* homogeneous gas reaction in which RuF5 and SiH2Cl2 swap ligands to yield RuClF4 and SiH2ClF: transition-state theory with Eckart tunneling on ωB97M-V//ωB97X-D3(BJ) (remark: not checked against measurements; overstated, as the saddle lies below the reactants) log10 of the rate constant in cm³ molecule⁻¹ s⁻¹ (100 °C, high-pressure limit) -9.6, log10 of the rate constant in cm³ molecule⁻¹ s⁻¹ (200 °C, high-pressure limit) -9.7, log10 of the rate constant in cm³ molecule⁻¹ s⁻¹ (300 °C, high-pressure limit) -10.3, log10 of the rate constant in cm³ molecule⁻¹ s⁻¹ (400 °C, high-pressure limit) -10.9
* gas-phase reaction H2O + cyclo[OSiH2OSiH2OSiH2] → HOSiH2OSiH2OSiH2OH, second reactant: a molecular model of a siloxane ring of three Si; surface modeled: silica: transition-state theory with Eckart tunneling on r2SCAN-D4//ωB97X-D3(BJ) (remark: not checked against measurements) log10 of the rate constant in cm³ molecule⁻¹ s⁻¹ (100 °C, high-pressure limit) -26.7, log10 of the rate constant in cm³ molecule⁻¹ s⁻¹ (200 °C, high-pressure limit) -23.7, log10 of the rate constant in cm³ molecule⁻¹ s⁻¹ (300 °C, high-pressure limit) -21.8, log10 of the rate constant in cm³ molecule⁻¹ s⁻¹ (400 °C, high-pressure limit) -20.4
* homogeneous gas reaction in which GeCl4 and BH3 swap ligands to yield GeHCl3 and BH2Cl: transition-state theory with Eckart tunneling on PW6B95-D3(BJ)//ωB97X-D3(BJ) (remark: not checked against measurements) log10 of the rate constant in cm³ molecule⁻¹ s⁻¹ (100 °C, high-pressure limit) -18.0, log10 of the rate constant in cm³ molecule⁻¹ s⁻¹ (200 °C, high-pressure limit) -16.9, log10 of the rate constant in cm³ molecule⁻¹ s⁻¹ (300 °C, high-pressure limit) -16.1, log10 of the rate constant in cm³ molecule⁻¹ s⁻¹ (400 °C, high-pressure limit) -15.6
* vapor-phase conversion of Ru(CH2CHCHCH2)(CO)2 into RuH(CH2CHCHCH2)(SiH3)(CO)2 via SiH4 oxidative addition: transition-state theory with Eckart tunneling on r2SCAN-D4//ωB97X-D3(BJ) (remark: the same calculation in ωB97M-V missed its lab check on rates; in ωB97M-V at 300 °C it's limited by collisions, so only an upper bound; a far lower saddle may exist; overstated, as the saddle lies below the reactants; may be far slower at low pressure) log10 of the rate constant in cm³ molecule⁻¹ s⁻¹ (100 °C, high-pressure limit) -9.4, log10 of the rate constant in cm³ molecule⁻¹ s⁻¹ (200 °C, high-pressure limit) -9.3, log10 of the rate constant in cm³ molecule⁻¹ s⁻¹ (300 °C, high-pressure limit) -9.3, log10 of the rate constant in cm³ molecule⁻¹ s⁻¹ (400 °C, high-pressure limit) -9.3
* protonolysis channel of the gas-phase MoF6 + (CH3)3CNH2 reaction leading to Mo((CH3)3CNH)F5 + HF: transition-state theory with Eckart tunneling on PW6B95-D3(BJ)//ωB97X-D3(BJ) (remark: the same calculation in ωB97M-V missed its lab check on rates) log10 of the rate constant in cm³ molecule⁻¹ s⁻¹ (100 °C, high-pressure limit) -23.7, log10 of the rate constant in cm³ molecule⁻¹ s⁻¹ (200 °C, high-pressure limit) -21.9, log10 of the rate constant in cm³ molecule⁻¹ s⁻¹ (300 °C, high-pressure limit) -20.7, log10 of the rate constant in cm³ molecule⁻¹ s⁻¹ (400 °C, high-pressure limit) -19.9
* the gas-phase oxidative addition Ni(PF3)3 + NH3 → NiH(NH2)(PF3)3: transition-state theory with Eckart tunneling on ωB97M-V//ωB97X-D3(BJ) (remark: this method missed its lab check on rates; needs a change of spin, so may be far slower; may be far slower at low pressure; a path in another spin may be far faster) log10 of the rate constant in cm³ molecule⁻¹ s⁻¹ (100 °C, triplet path, high-pressure limit) -50.2, log10 of the rate constant in cm³ molecule⁻¹ s⁻¹ (200 °C, triplet path, high-pressure limit) -42.3, log10 of the rate constant in cm³ molecule⁻¹ s⁻¹ (300 °C, triplet path, high-pressure limit) -37.1, log10 of the rate constant in cm³ molecule⁻¹ s⁻¹ (400 °C, triplet path, high-pressure limit) -33.4
* gas-phase reaction HfCl4 + Si(NH2)(OSiH3)3 → Hf(NH2)Cl3 + SiCl(OSiH3)3, second reactant: a molecular model of an amino group on oxide; surface modeled: silicon oxynitride: transition-state theory with Eckart tunneling on PBE0-D3(BJ)//ωB97X-D3(BJ) (remark: not checked against measurements; the pair has a much lower bound form, so the molecule may stay on the site instead; another of the model's groups binds in the highest saddle, which may lie too low; overstated, as the saddle lies below the reactants) log10 of the rate constant in cm³ molecule⁻¹ s⁻¹ (100 °C, high-pressure limit) -18.5, log10 of the rate constant in cm³ molecule⁻¹ s⁻¹ (200 °C, high-pressure limit) -18.4, log10 of the rate constant in cm³ molecule⁻¹ s⁻¹ (300 °C, high-pressure limit) -18.2, log10 of the rate constant in cm³ molecule⁻¹ s⁻¹ (400 °C, high-pressure limit) -18.1
* gas-phase ligand exchange Cu(acac)2 + SiH2Cl2 → CuH(acac) + SiHCl2OC(CH3)(CHC(CH3)(O)), acac: acetylacetonate: transition-state theory with Eckart tunneling on PW6B95-D3(BJ)//ωB97X-D3(BJ) (remark: not checked against measurements) log10 of the rate constant in cm³ molecule⁻¹ s⁻¹ (100 °C, high-pressure limit) -21.5, log10 of the rate constant in cm³ molecule⁻¹ s⁻¹ (200 °C, high-pressure limit) -20.3, log10 of the rate constant in cm³ molecule⁻¹ s⁻¹ (300 °C, high-pressure limit) -19.5, log10 of the rate constant in cm³ molecule⁻¹ s⁻¹ (400 °C, high-pressure limit) -18.9
* the gas-phase protolysis Rh(cod)Cp + HCOOH → Rh(HCOO)(cod) + CpH, cod: 1,5-cyclooctadiene: transition-state theory with Eckart tunneling on ωB97M-V//ωB97X-D3(BJ) (remark: this method missed its lab check on rates; part of the path wasn't followed, so the barrier may be higher) log10 of the rate constant in cm³ molecule⁻¹ s⁻¹ (100 °C, high-pressure limit) -29.4, log10 of the rate constant in cm³ molecule⁻¹ s⁻¹ (200 °C, high-pressure limit) -26.5, log10 of the rate constant in cm³ molecule⁻¹ s⁻¹ (300 °C, high-pressure limit) -24.5, log10 of the rate constant in cm³ molecule⁻¹ s⁻¹ (400 °C, high-pressure limit) -23.1
* gas-phase ligand exchange Cu(dmap)2 + BH3 → CuH(dmap) + BH2OCH(CH2N(CH3)2)(CH3), dmap: 1-dimethylamino-2-propoxide: transition-state theory with Eckart tunneling on ωB97M-V//ωB97X-D3(BJ) (remark: not checked against measurements; in ωB97M-V at 300 °C it's limited by collisions, so only an upper bound; overstated, as the saddle lies below the reactants) log10 of the rate constant in cm³ molecule⁻¹ s⁻¹ (100 °C, high-pressure limit) -9.2, log10 of the rate constant in cm³ molecule⁻¹ s⁻¹ (200 °C, high-pressure limit) -9.2, log10 of the rate constant in cm³ molecule⁻¹ s⁻¹ (300 °C, high-pressure limit) -9.2, log10 of the rate constant in cm³ molecule⁻¹ s⁻¹ (400 °C, high-pressure limit) -9.3
* vapor-phase conversion of RhCl3 into RhH2Cl3 via H2 oxidative addition: transition-state theory with Eckart tunneling on PW6B95-D3(BJ)//ωB97X-D3(BJ) (remark: the same calculation in ωB97M-V missed its lab check on rates; a ground state's spin is unsure; one step's saddle wasn't found in DFT; a far lower saddle may exist; may be far slower at low pressure; another path may be far faster) log10 of the rate constant in cm³ molecule⁻¹ s⁻¹ (100 °C, high-pressure limit) -14.2, log10 of the rate constant in cm³ molecule⁻¹ s⁻¹ (200 °C, high-pressure limit) -13.7, log10 of the rate constant in cm³ molecule⁻¹ s⁻¹ (300 °C, high-pressure limit) -13.3, log10 of the rate constant in cm³ molecule⁻¹ s⁻¹ (400 °C, high-pressure limit) -13.0
* vapor-phase conversion of Pt(CH3)2(CO)2 into PtH(CH3)2Cl(CO)2 via HCl oxidative addition: transition-state theory with Eckart tunneling on PW6B95-D3(BJ)//ωB97X-D3(BJ) (remark: the same calculation in ωB97M-V missed its lab check on rates; may be far slower at low pressure) log10 of the rate constant in cm³ molecule⁻¹ s⁻¹ (100 °C, high-pressure limit) -37.2, log10 of the rate constant in cm³ molecule⁻¹ s⁻¹ (200 °C, high-pressure limit) -32.2, log10 of the rate constant in cm³ molecule⁻¹ s⁻¹ (300 °C, high-pressure limit) -28.8, log10 of the rate constant in cm³ molecule⁻¹ s⁻¹ (400 °C, high-pressure limit) -26.5
* vapor-phase conversion of RhCl(CO)2 into Rh(SiH3)2Cl(CO)2 via Si2H6 oxidative addition: transition-state theory with Eckart tunneling on r2SCAN-D4//ωB97X-D3(BJ) (remark: the same calculation in ωB97M-V missed its lab check on rates; in ωB97M-V at 300 °C it's limited by collisions, so only an upper bound; overstated, as the saddle lies below the reactants; may be far slower at low pressure) log10 of the rate constant in cm³ molecule⁻¹ s⁻¹ (100 °C, high-pressure limit) -9.5, log10 of the rate constant in cm³ molecule⁻¹ s⁻¹ (200 °C, high-pressure limit) -9.4, log10 of the rate constant in cm³ molecule⁻¹ s⁻¹ (300 °C, high-pressure limit) -9.4, log10 of the rate constant in cm³ molecule⁻¹ s⁻¹ (400 °C, high-pressure limit) -9.5
* gas-phase abstraction Rh(Me-amd)(CO)2 + H → Rh(CH3NC(CH3)NCH2)(CO)2 + H2, Me-amd: N,N'-dimethylacetamidinate: transition-state theory with Eckart tunneling on PBE0-D3(BJ)//ωB97X-D3(BJ) (remark: not checked against measurements) log10 of the rate constant in cm³ molecule⁻¹ s⁻¹ (100 °C, high-pressure limit) -11.2, log10 of the rate constant in cm³ molecule⁻¹ s⁻¹ (200 °C, high-pressure limit) -11.1, log10 of the rate constant in cm³ molecule⁻¹ s⁻¹ (300 °C, high-pressure limit) -11.0, log10 of the rate constant in cm³ molecule⁻¹ s⁻¹ (400 °C, high-pressure limit) -10.9
* gas-phase reaction Ru(C2H5)Cp(CO)2 + SiH(OSiH3)3 → Ru(Si(OSiH3)3)Cp(CO)2 + C2H6, second reactant: a molecular model of a hydride; surface modeled: silica: transition-state theory with Eckart tunneling on ωB97M-V//ωB97X-D3(BJ) (remark: not checked against measurements; part of the path wasn't followed, so the barrier may be higher; a far lower saddle may exist) log10 of the rate constant in cm³ molecule⁻¹ s⁻¹ (100 °C, high-pressure limit) -32.0, log10 of the rate constant in cm³ molecule⁻¹ s⁻¹ (200 °C, high-pressure limit) -28.6, log10 of the rate constant in cm³ molecule⁻¹ s⁻¹ (300 °C, high-pressure limit) -26.3, log10 of the rate constant in cm³ molecule⁻¹ s⁻¹ (400 °C, high-pressure limit) -24.7
* homogeneous gas reaction in which Ti(CH3)Cl3 and Si2H6 swap ligands to yield TiHCl3 and CH3SiH2SiH3: transition-state theory with Eckart tunneling on ωB97M-V//ωB97X-D3(BJ) (remark: not checked against measurements) log10 of the rate constant in cm³ molecule⁻¹ s⁻¹ (100 °C, high-pressure limit) -32.7, log10 of the rate constant in cm³ molecule⁻¹ s⁻¹ (200 °C, high-pressure limit) -29.1, log10 of the rate constant in cm³ molecule⁻¹ s⁻¹ (300 °C, high-pressure limit) -26.7, log10 of the rate constant in cm³ molecule⁻¹ s⁻¹ (400 °C, high-pressure limit) -25.0
* vapor-phase abstraction reaction of RhH(CO)4 with hydrogen atoms producing Rh(CO)4 and H2: transition-state theory with Eckart tunneling on PW6B95-D3(BJ)//ωB97X-D3(BJ) (remark: not checked against measurements) log10 of the rate constant in cm³ molecule⁻¹ s⁻¹ (100 °C, high-pressure limit) -10.3, log10 of the rate constant in cm³ molecule⁻¹ s⁻¹ (200 °C, high-pressure limit) -10.3, log10 of the rate constant in cm³ molecule⁻¹ s⁻¹ (300 °C, high-pressure limit) -10.2, log10 of the rate constant in cm³ molecule⁻¹ s⁻¹ (400 °C, high-pressure limit) -10.2
* bimolecular gas-phase addition step H2 + MoOF4 → MoH(OH)F4: transition-state theory with Eckart tunneling on ωB97M-V//ωB97X-D3(BJ) (remark: not checked against measurements; may be far slower at low pressure) log10 of the rate constant in cm³ molecule⁻¹ s⁻¹ (100 °C, high-pressure limit) -43.0, log10 of the rate constant in cm³ molecule⁻¹ s⁻¹ (200 °C, high-pressure limit) -36.6, log10 of the rate constant in cm³ molecule⁻¹ s⁻¹ (300 °C, high-pressure limit) -32.3, log10 of the rate constant in cm³ molecule⁻¹ s⁻¹ (400 °C, high-pressure limit) -29.2
* gas-phase ligand exchange Mo(N(CH3)2)4 + BH3 → MoH(N(CH3)2)3 + BH2N(CH3)2: transition-state theory with Eckart tunneling on r2SCAN-D4//ωB97X-D3(BJ) (remark: not checked against measurements; in ωB97M-V at 300 °C it's limited by collisions, so only an upper bound; needs a change of spin, so may be far slower; overstated, as the saddle lies below the reactants) log10 of the rate constant in cm³ molecule⁻¹ s⁻¹ (100 °C, singlet path, high-pressure limit) -9.2, log10 of the rate constant in cm³ molecule⁻¹ s⁻¹ (200 °C, singlet path, high-pressure limit) -9.2, log10 of the rate constant in cm³ molecule⁻¹ s⁻¹ (300 °C, singlet path, high-pressure limit) -9.1, log10 of the rate constant in cm³ molecule⁻¹ s⁻¹ (400 °C, singlet path, high-pressure limit) -9.1
* gas-phase reaction between SiBr4 and CH3 yielding SiBr3 and CH3Br by abstraction: transition-state theory with Eckart tunneling on PBE0-D3(BJ)//ωB97X-D3(BJ) log10 of the rate constant in cm³ molecule⁻¹ s⁻¹ (100 °C, high-pressure limit) -21.9, log10 of the rate constant in cm³ molecule⁻¹ s⁻¹ (200 °C, high-pressure limit) -20.0, log10 of the rate constant in cm³ molecule⁻¹ s⁻¹ (300 °C, high-pressure limit) -18.7, log10 of the rate constant in cm³ molecule⁻¹ s⁻¹ (400 °C, high-pressure limit) -17.8
* vapor-phase conversion of Co(CO)2(NO) into CoH(CH3)(CO)2(NO) via CH4 oxidative addition: transition-state theory with Eckart tunneling on PBE0-D3(BJ)//ωB97X-D3(BJ) (remark: the same calculation in ωB97M-V missed its lab check on rates; spin-contaminated; may be far slower at low pressure) log10 of the rate constant in cm³ molecule⁻¹ s⁻¹ (100 °C, high-pressure limit) -31.1, log10 of the rate constant in cm³ molecule⁻¹ s⁻¹ (200 °C, high-pressure limit) -27.3, log10 of the rate constant in cm³ molecule⁻¹ s⁻¹ (300 °C, high-pressure limit) -24.8, log10 of the rate constant in cm³ molecule⁻¹ s⁻¹ (400 °C, high-pressure limit) -23.0
* gas-phase ligand exchange Ir(acac)(CO)2 + Al(C2H5)3 → Ir(C2H5)(CO)2 + Al(C2H5)2(acac), acac: acetylacetonate: transition-state theory with Eckart tunneling on PW6B95-D3(BJ)//ωB97X-D3(BJ) (remark: not checked against measurements; overstated, as the saddle lies below the reactants) log10 of the rate constant in cm³ molecule⁻¹ s⁻¹ (100 °C, high-pressure limit) -15.5, log10 of the rate constant in cm³ molecule⁻¹ s⁻¹ (200 °C, high-pressure limit) -15.8, log10 of the rate constant in cm³ molecule⁻¹ s⁻¹ (300 °C, high-pressure limit) -15.9, log10 of the rate constant in cm³ molecule⁻¹ s⁻¹ (400 °C, high-pressure limit) -15.9
* reaction AlCl3(g) + SiHCl3(g) → Al(SiCl3)Cl2(g) + HCl(g): transition-state theory with Eckart tunneling on PBE0-D3(BJ)//ωB97X-D3(BJ) (remark: not checked against measurements) log10 of the rate constant in cm³ molecule⁻¹ s⁻¹ (100 °C, high-pressure limit) -33.6, log10 of the rate constant in cm³ molecule⁻¹ s⁻¹ (200 °C, high-pressure limit) -29.5, log10 of the rate constant in cm³ molecule⁻¹ s⁻¹ (300 °C, high-pressure limit) -26.9, log10 of the rate constant in cm³ molecule⁻¹ s⁻¹ (400 °C, high-pressure limit) -25.0
* the gas-phase addition WOCl4 + HI → W(OH)Cl4I: transition-state theory with Eckart tunneling on r2SCAN-D4//ωB97X-D3(BJ) (remark: not checked against measurements; may be far slower at low pressure) log10 of the rate constant in cm³ molecule⁻¹ s⁻¹ (100 °C, high-pressure limit) -24.4, log10 of the rate constant in cm³ molecule⁻¹ s⁻¹ (200 °C, high-pressure limit) -22.2, log10 of the rate constant in cm³ molecule⁻¹ s⁻¹ (300 °C, high-pressure limit) -20.6, log10 of the rate constant in cm³ molecule⁻¹ s⁻¹ (400 °C, high-pressure limit) -19.5